DFT results

With DFT (LDA), we obtain for Cu5In [P-62m] an electronic DOS in a window of about ±0.2 eV centered on the Fermi energy of 0.285 states/eV per atom.

With r2SCAN+D3(BJ), we obtain for orthorhombic Ca$_{3}$GeO [No. 74] (+2.25% biaxial strain parallel to (001), zero out-of-plane strain) a strain energy of 10.21 meV/atom and a direction-averaged in-plane stress σ$_{ip}$ (positive for tension) of 3.364 GPa.

Calculations on tetragonal Ga$_{2}$AgZr [No. 123] (P = 6 GPa) with r2SCAN+SOC yield a volume of 16.7 A^3/atom.

Calculations on rhombohedral MoNaCl$_{6}$ [No. 148] with DFT-PBEsol yield a volume of 24.8 A^3/atom.

With OFR2, we obtain for tetragonal NiMgP [No. 129] a formation enthalpy of -0.61 eV/atom.

With r2SCAN+D3(BJ), we obtain for monoclinic Ga$_{3}$Au$_{3}$SSe$_{5}$ [No. 8] an electronic DOS in a window of about ±0.4 eV centered on the Fermi energy of 0.275 states/eV per atom.

Calculations on hexagonal LiKTe [No. 187] with r2SCAN+D3(BJ) yield a formation enthalpy of -1.20 eV/atom.

Calculations on tetragonal CO$_{2}$ [No. 136] (P = 6 GPa) with TPSSh (remark: doubtful: the step to a band edge, which was taken from another method's bands, may not hold here) yield a calculated electronic band gap of 7.94 eV.

Calculations on monoclinic Ti$_{3}$W$_{5}$ [No. 6] with MACE-MPA-0 (machine-learned potential) yield a minimum optical phonon frequency ω$_{min}$ at the Γ point (imaginary modes negative) of 77.92 cm-1.

With AM05, we obtain for hexagonal ZrScN [No. 187] ((11-20) biaxial strain, ε = +1.5%) a volume of 15.9 A^3/atom.

Calculations on orthorhombic PtPO$_{2}$F$_{6}$ [No. 65] with rVV10 yield an electronic DOS in a window of about ±0.2 eV centered on the Fermi energy of 0.507 states/eV per atom, a spin polarisation of the electronic states near the Fermi level of -89.34 % and a maximum local spin moment of 0.380 Bohr magnetons.

With DFT-r2SCAN, we obtain for cubic SiTe$_{2}$ [No. 227] a volume of 27.5 A^3/atom.